Computed values

Q: What does PBEsol give for As$_2$BaMn$_2$O [#123]?
A: The volume is 17.5 Å³/atom.

Q: What does HSE06 give for MgPbSSe [#123]?
A: The shear modulus (Hill average) is 35.78 GPa, the Young's modulus (Hill average) is 89.25 GPa, the elastic constant C11 is 100.9 GPa, the elastic constant C12 is 50.30 GPa, the elastic constant C13 is 20.98 GPa and the elastic constant C33 is 143.6 GPa.

Q: What does r2SCAN+rVV10 give for FeNb$_5$ [#123] (-0.8% biaxial strain in the (001) plane)?
A: The density of states within about 0.2 eV of the Fermi level is 0.973 states/eV per atom, the spin polarisation near the Fermi level is 10.13 %, the largest spin moment on one atom is 2.003 μB, the energy relative to the unstrained cell is 1.788 meV/atom and the mean in-plane stress, positive in tension is -2.067 GPa.

Task: estimate the optB88-vdW result for NWZr [#74] (on the lattice of TiWN).
Answer: theoretical band gap 0.00 eV

Q: What does HSE06 give for LuTi2InC [P4/mmm]?
A: The lowest optical phonon at the zone centre (negative if imaginary) is 97.98 cm⁻¹.

Task: estimate the HSE06 result for AlGa$_2$P$_3$ [#156] (+2% biaxial strain in the (0001) plane, other dimensions held).
Answer: theoretical smallest direct gap 2.444 eV

Task: estimate the r2SCAN+rVV10 result for Bi$_3$Cs$_3$SSe$_3$Te$_2$ [#8].
Answer: mean electron effective mass 0.20 m_e

Q: What does PET-MAD-S 1.6+D3(BJ) (machine-learned potential) give for HgS$_3$TeZn$_3$ [#160]?
A: The shear modulus (Hill average) is 22.23 GPa, the Young's modulus (Hill average) is 59.66 GPa, the elastic constant C11 is 92.06 GPa, the elastic constant C12 is 42.02 GPa, the elastic constant C13 is 44.82 GPa and the elastic constant C33 is 123.2 GPa.

Task: estimate the HISS result for Cu$_4$MgSc [#216].
Answer: lowest optical phonon at the zone centre (negative if imaginary) 108.2 cm⁻¹

Task: estimate the r²SCAN result for BeMg$_2$STe$_2$ [#44].
Answer: density 3.651 g/cm³, mean distance to the nearest neighbour 2.506 Å, lattice constant a 4.104 Å, lattice constant b 4.203 Å, lattice constant c 18.19 Å and mean distance from the Be site to its 4 nearest neighbours 2.395 Å

Task: estimate the PBEsol result for Al$_2$BaGa$_2$ [#139].
Answer: volume 21.8 Å³/atom

Q: What does PBEsol give for AgBr$_4$CoCu [#82] (-1.5% uniaxial strain along [110])?
A: The volume is 26.2 Å³/atom.

Task: estimate the PET-OMat-S (machine-learned potential) result for PbPtZr [#216].
Answer: shear modulus (Hill average) 56.43 GPa, Young's modulus (Hill average) 146.2 GPa, elastic constant C11 183.6 GPa, elastic constant C12 86.58 GPa, elastic constant C44 62.41 GPa and Poisson's ratio (Hill average) 0.295

Task: estimate the PBEsol result for half-Heusler PdSnTi.
Answer: volume 19.2 Å³/atom

Task: estimate the r²SCAN result for Rh2AgIn [P4/mmm] (on the lattice of Rh2ZnIn) (remark: without LO-TO splitting).
Answer: highest zone-center phonon frequency 232 cm-1

Q: What does AM05 give for Al$_2$GaO$_6$Sc [#160]?
A: The mean electron effective mass is 0.44 m_e.